Calculated properties

Formula & Symmetry & Functional & Result \\
\hline
CoIn$_{2}$ & P$\bar{1}$ & DFT-r2SCAN & Co-3d N(E$_{F}$) per eV per Co atom 0.81; In-5s N(E$_{F}$) per eV per In atom 0.066; In-5p N(E$_{F}$) per eV per In atom 0.23 \\
K$_{2}$CuAuI$_{6}$ & I4/mmm & r²SCAN+rVV10 & energy above the convex hull 52 meV atom⁻¹; cohesive energy per atom 2.56 eV/atom; ρ 4.87 g/cc; formation energy E$_{f}$ calculated with spin–orbit coupling (SOC) -0.692 eV/atom \\